Simulation summary

formula, symmetry, system, theory, remark, result
Pt2Ga3 intermetallic, -, "(0001) surface slab, ca. 10 Å thick, outermost gallium exchanged for aluminum", RPBE, -, N(E) within ~0.2 eV of E_F 0.191 states/eV per atom
bcc molybdenum, -, "(001) facet, 9.5 Å thick layer", GGA-PBE, -, N(E) within ~0.2 eV of E_F 0.960 states/eV per atom
tetragonal YPt2Ga2 intermetallic, #139, "(100) facet, 6.2 Å thick layer", GGA-PBE, -, N(E) within ~0.2 eV of E_F 0.801 states/eV per atom
WC-type niobium(III) nitride, #187, "(11-20) facet, 7.4 Å thick layer", revPBE, -, N(E) within ~0.2 eV of E_F 0.567 states/eV per atom
omega-phase titanium, -, "(0001) facet, 9.3 Å thick layer", r²SCAN, -, N(E) within ~0.2 eV of E_F 0.955 states/eV per atom
rhombohedral NiAl4 intermetallic, #166, "(10-11) facet, 4.9 Å thick layer", GGA-PBE, -, N(E) within ~0.2 eV of E_F 0.503 states/eV per atom
Co2Al5, C2/m, -, DFT-LDA, -, N(E) within ~0.2 eV of E_F 0.409 states/eV per atom
hcp nickel, -, "(0001) facet, 6.1 Å thick layer", DFT-LDA, -, N(E) within ~0.2 eV of E_F 2.014 states/eV per atom; spin polarization near the Fermi level -81.30 %; largest local spin magnetic moment μ_spin 0.643 μ_B
InGaNAs, R3m, -, r2SCAN+D3(BJ), -, N(E) within ~0.2 eV of E_F 0.262 states/eV per atom
Hg2AsI, R3m, "sheet, 1 layer", r2SCAN+D4, -, N(E) within ~0.2 eV of E_F 0.044 states/eV per atom
TiNbN2, P3m1, -, GGA-PBEsol, -, N(E) within ~0.2 eV of E_F 0.691 states/eV per atom; mean magnitude of the group velocity on the Fermi surface 2.883 10⁵ m/s
orthorhombic tungsten ruthenium oxide WRuO4, #65, -, RPBE, -, N(E) within ~0.2 eV of E_F 0.461 states/eV per atom
iridium nickel silicide IrNiSi2, -, "(010) surface slab, thickness ≈ 12 Å, indices referred to the ordered cell, Pt substituted for the outermost Ir", r2SCAN+rVV10, -, N(E) within ~0.2 eV of E_F 0.363 states/eV per atom
orthorhombic ScVSn2 intermetallic, #31, -, GGA-PBEsol, -, N(E) within ~0.2 eV of E_F 0.702 states/eV per atom; spin polarization near the Fermi level 13.45 %; largest local spin magnetic moment μ_spin 1.344 μ_B
monteponite (cadmium monoxide), -, -, GGA-PBEsol, doubtful, N(E) within ~0.2 eV of E_F 0.052 states/eV per atom
L11 NiCu, -, "(11-20) facet, 6.3 Å thick layer", GGA-PBEsol, -, N(E) within ~0.2 eV of E_F 1.070 states/eV per atom; spin polarization near the Fermi level -52.74 %; largest local spin magnetic moment μ_spin 0.537 μ_B
tetragonal YB2C2, #127, "(101) facet, 5.8 Å thick layer", GGA-PBE, -, N(E) within ~0.2 eV of E_F 0.335 states/eV per atom
tetragonal dizirconium silicide, #140, "(100) facet, 6.6 Å thick layer", GGA-PBE, -, N(E) within ~0.2 eV of E_F 0.901 states/eV per atom
TaMo intermetallic, -, "(100) surface slab, ca. 10 Å thick, outermost tantalum exchanged for tungsten", GGA-PBE, -, N(E) within ~0.2 eV of E_F 1.413 states/eV per atom
NiGe, Pmmn, "(010) surface, 10.1 Å film", r²SCAN, -, N(E) within ~0.2 eV of E_F 0.391 states/eV per atom
full-Heusler CrCo2Al, -, "(110) facet, 4.0 Å thick layer", GGA-PBEsol, -, N(E) within ~0.2 eV of E_F 1.089 states/eV per atom; largest local spin magnetic moment μ_spin 0.000 μ_B
TiGeSi, Fdd2, "(010) surface, 10.8 Å film", GGA-PBEsol, -, N(E) within ~0.2 eV of E_F 0.652 states/eV per atom
TaS2, R-3m, "sheet, 5 layers", DFT-LDA, -, N(E) within ~0.2 eV of E_F 0.485 states/eV per atom
rhombohedral titanium tin tantalum sulfide TiSnTaS6, #146, "two-dimensional structure, 2L", DFT-LDA, -, N(E) within ~0.2 eV of E_F 0.202 states/eV per atom